Simulation summary

According to HSE06, a cubic perovskite KMnF3(100) slab [Pm-3m] (outermost layer MnF2, subsurface KF, from the bulk band edges) has an electron affinity of 0.65 eV.